V3N2 (space group R-3c) | r2SCAN | bulk modulus B 300 GPa
Cs2SnI2Br4 (space group I4/mmm) | r2SCAN | net spin moment 0.00 μB/atom
LiMnF4 (space group No. 14), element: Li | PBEsol+U+V (each end's U and V by linear response) | average voltage for full Li extraction (PBEsol+U+V) 6.21 V
Sc2FeB2 (space group No. 129) | r2SCAN | mass density 4.08 g/cm³ | energy above the convex hull of competing phases 552 meV per atom | cohesive energy (E_coh) 5.06 eV/atom | density of states at the Fermi energy 0.61 per eV per atom